Simulation summary

## Te on S's site beside a vacancy of S across the layer in free-standing monolayer 2H-WS2
dielectric-dependent range-separated hybrid r2SCAN results
preferred charge state when the Fermi level lies at the middle of the band gap: 0.00 e
largest stable q (signed): 0.00 e
most negative stable charge state: -1 e

## Mo(110), with half a layer of O in threefold hollows (2×1), band of the rock of CH3 bonded to N (mixed with the antisymmetric N-C stretch of CH3 bonded to N; the 3rd highest in wavenumber of 4 such; 2 modes per cell) at the reacting site after the step SiMe3(NMe2) → SiMe3* + NMe2*, 1.1 nm² cell
r2SCAN+rVV10 results
remark: not checked against measurements; the product may have lower forms
IR band intensity per simulation cell (electric field along the surface normal): 0.3 km/mol

## pristine Ta(110), ordered monolayer of the carboxylic acid C7H5F9O2 (R-COOH → RCOO* + ½ H2, R = 1H,1H,2H,2H-perfluorohexyl), 3.26 molecules per nm², 1 per cell
rev-vdW-DF2 results
remark: this kind of calculation missed its lab check; a carboxylate has bent over, and binds through its carbon too
SAM thickness (uncoated surface's top atom to molecules' top atom, H atoms excluded): 9.0 Å

## magnesium monoxide (MgO), carbon at the oxygen position (C(O))
DD-RSH-CAM results
off-centre displacement of the C atom at charge +6: 1.77 Å

## the aqueous oxidation of the Ge-Ge bond of GeH2(OH)-GeH3 (a cluster model of germanium) by peracetic acid with HF, 3 further explicit waters, etchant at 1 mol/L, its parts already together, multistep oxidation
LC-ωPBE-D3(BJ)/SMD//B3LYP-D4 results
remark: this method missed its lab check
relative Gibbs energy of the pre-reactive complex (25 °C, separated reactants as zero): 17.3 kJ mol⁻¹
Gibbs free energy of the first transition state (Ge-O bond formation and 2 H transfers) relative to the separated reactants at 25 °C: 42.6 kJ mol⁻¹
free energy of the adduct intermediate relative to the isolated reactants at 25 °C: 22.0 kJ mol⁻¹
TS2 free energy at 25 °C referenced to infinitely separated reactants (Ge-O bond making, Ge-Ge and O-O bond breaking, 2 H transfers): 135.3 kJ mol⁻¹
relative free energy of the product complex (PC) at 25 °C, with the sum of the isolated reactants set to zero: -373.3 kJ mol⁻¹

## reaction AlCl3* → AlCl2* + Cl* on Al-terminated Al3Ti(110) precovered with 3.6 N(CH3)2 per nm², 1.4 nm² cell
harmonic transition-state theory on rev-vdW-DF2 results
remark: this method missed its lab check on clean surfaces' barriers; the barrier may be too high, as the path starts above the reactants' lowest state; may be too fast, as any rise to the separated fragments isn't counted
lg(k_fwd/s⁻¹) at 200 °C: -0.9
lg(k_fwd/s⁻¹) at 300 °C: 1.6
lg(k_fwd/s⁻¹) at 400 °C: 3.3
log10 of the probability of reaction per impinging gas molecule at 300 °C, provided the layer does not block it: -1.0

## an α-In2Se3-type monolayer of GaInSeTe2 (Te-Ga-Se-In-Te from the bottom), the polar form is the one with its fourfold metal below, in a form that is polar, but stacked as AbBaC, on the polar form's lattice
DFT-LDA results
remark: not checked against measurements; the gap closes away from the polar form, so it's sensitive to the k-mesh
E − E_polar: 24.51 meV per 5-atom cell

## short-circuited Mo(110)/Pca2_1-Hf0.5Zr0.5O2(001)/Mo(110) heterostructure, 8 cation planes thick, ordered alloy, bcc Mo strained to fit the film, abrupt single-domain model, polarization counted from cubic fluorite, with Ta in place of all the outermost cations and 1/2 O added for each outermost cation at its top interface, polarized toward the top interface
r2SCAN+rVV10 results
remark: not checked against measurements
n-type Schottky barrier shift at the top interface with respect to the stoichiometric case: -0.14 eV

## aqueous cleavage of the Si-H bond of Si-H at a corner of a ten-atom cage cut from silicon and capped with H, as on a (111) face (a cluster model of silicon) by F⁻ with NH4⁺, 3 further explicit waters, etchant at 1 mol/L, its parts already together, associative path
LC-ωPBE-D3(BJ)/SMD//B3LYP-D4 results
remark: this method missed its lab check; no saddle was found, so a constrained structure stands in for it; in ωB97M-V/SMD it lies below a neighboring minimum, so is no barrier from that side
Gibbs free energy of the first transition state (Si-F bond formation) relative to the separated reactants at 25 °C: 68.7 kJ mol⁻¹

## the transition state of the gas-phase protolysis TaI5 + HN(CH3)2 → Ta(N(CH3)2)I4 + HI, singlet path, step 2 of 2
ωB97X-D3(BJ) results
r(H–I) for the bond made in the reaction: 1.79 Å
MBO of the H–I bond that forms in the reaction: 0.75

## amorphous SiOₓ with x = 1.75 (modelled as Si40O70), reaction Si-O + H2 → Si-H + H-O of one molecule with one Si-O bond, at one 1.61 Å bond picked as typical, with the attacked Si bonded to 4 O, and the leaving O to 2 Si at an angle of 123° to the bond
r2SCAN+rVV10 results
remark: the glass is a bond-switching model
theoretical supercell bandgap at the Γ point prior to insertion of the molecule: 4.66 eV
theoretical Γ-point band gap of the supercell in the pre-reaction complex: 4.65 eV
theoretical Γ-point band gap of the product supercell: 4.72 eV

## low-density amorphous InGaZnO4 (5.24 g/cm³), O atom (bonded to 2 Ga; 2.61 Å from the defect) at an O vacancy holding one H (charge -1; as H on metal; the missing O was bonded to 1 In, 1 Ga and 1 Zn; nearest metals Ga at 1.5 Å, Zn at 1.7 Å, In at 2.3 Å, Zn at 3.0 Å and Zn at 3.3 Å)
r2SCAN meta-GGA results
remark: such values missed their lab check; a learned potential made the glass; it may ionize in a larger cell; metals trap two of the electrons, and in HSE06 such forms are almost never as stable as charge +1
NQCC C_Q for ¹⁷O: 4.75 MHz
ηQ: 0.63

## In2O3 in the amorphous phase, 10 O atoms (those within 4 Å of the defect) at interstitial H (charge -1; as H on metal; nearest metals In at 1.7 Å, In at 2.2 Å, In at 2.6 Å, In at 2.8 Å and In at 2.9 Å)
r2SCAN meta-GGA results
remark: not checked against measurements; a learned potential made the glass; usually not the lowest form at this charge; without the cell's charged background, about 0.2 eV higher per unit of positive charge
average O 1s XPS binding-energy shift (initial-state approximation, referenced to the same atoms without the defect): -0.18 eV

## antipolar orthorhombic (Pbca) Hf0.5Zr0.5O2 with Ge on 3.12% of the cation sites and Ti on 3.12% of the cation sites, stress-free, one quasi-random Hf15Zr15GeTiO64 cell
HSE06 on r2SCAN+rVV10 geometries results
remark: not checked against measurements
ΔE relative to the polar Pca2_1 phase: 7.1 meV per formula unit

## pristine Au(111), ordered monolayer of the phosphonic acid C12H24F3O3P (R-PO(OH)2 → RPO3H* + ½ H2, R = 12,12,12-trifluorododecyl), 3.43 molecules per nm², 1 per cell
BEEF-vdW on rev-vdW-DF2 geometries results
remark: this kind of calculation missed its lab check; such changes were mostly too negative; without the herringbone reconstruction
work function change upon coating: 0.17 eV

## PdSi (Pnma), free-standing 1.36 nm diameter [010] nanowire, 34 atoms per repeat, as Pd17Si17, 300 K, current along the wire
PBEsol on rescaled r2SCAN geometries results
remark: not checked against measurements
ballistic quantum conductance at ΔEF = -0.2 eV: 7.98 G₀
ballistic quantum conductance at ΔEF = -0.1 eV: 7.77 G₀
ballistic quantum conductance at ΔEF = +0.1 eV: 6.78 G₀
ballistic quantum conductance at ΔEF = +0.2 eV: 7.29 G₀